First-principles data

[ωB97M-V/SMD//B3LYP-D4 with no outer waters] aqueous [AuI(H2O)], linear, singlet: Au-I bond order (Wiberg) = 0.63, WBI for the Au–O_water bond = 0.22